Crystal & Symmetry & System & Method & Remark & Computed band gap [eV] & observed \\
\hline
In4P2AsSb & #115 & -1.5% biaxial strain parallel to (001) & DFT (PBEsol) & - & 0.00 & - \\
GaIn5N6 & #156 & - & PBE0 & - & 1.40 & - \\
Sr2TiRuO6 & #123 & - & HSE03 & - & 0.00 & - \\
monoclinic FeNbO4 & #13 & - & hybrid DFT (HSE06) & not the ground state & 3.26 & optical gap 2.04 eV (monoclinic, powder, diffuse reflectance) \\